First-principles data

Q: What does SCAN give for Nb (No. 229) (+1.8% shear, axes [110] and [001]) (remark: doubtful: the k-mesh, or the interpolation on it, may be too coarse)?
A: The strain energy per atom is 0.366 meV atom⁻¹ and the stress in shear is 0.255 GPa.

Q: What does GGA-PBEsol give for intermetallic Mo2Co3Al (No. 65)?
A: The volume per atom is 12.2 Å³/atom.